DFT results

Compound	Case	Method	Remark	Effective coordination of Mg atoms	Average bond distance of Mg to its bonded neighbors [Å]	Effective coordination of Hf atoms	Average bond distance of Hf to its bonded neighbors [Å]	Effective coordination of O atoms	Average bond distance of O to its bonded neighbors [Å]
monoclinic P21/c HfO2 with 3.12% cation-site Mg doping and 1.56% of O sites vacant for charge compensation	polar-phase (111) in-plane lattice, ε_∥ = -3%, this phase in its lowest-energy epitaxial orientation, single quasirandom Hf31MgO63 supercell	r2SCAN+rVV10	the monoclinic phase is strongly distorted	5.4	2.073	6.4	2.104	3.3	2.107